## tetragonal MgGaAlS4 (I-4, no. 82)
r²SCAN results
11 component of the elastic stiffness tensor in Voigt notation: 64.7 GPa
12 component of the elastic stiffness tensor in Voigt notation: 29.0 GPa
13 component of the elastic stiffness tensor in Voigt notation: 38.1 GPa
33 component of the elastic stiffness tensor in Voigt notation: 62.0 GPa
44 component of the elastic stiffness tensor in Voigt notation: 37.5 GPa
66 component of the elastic stiffness tensor in Voigt notation: 31.0 GPa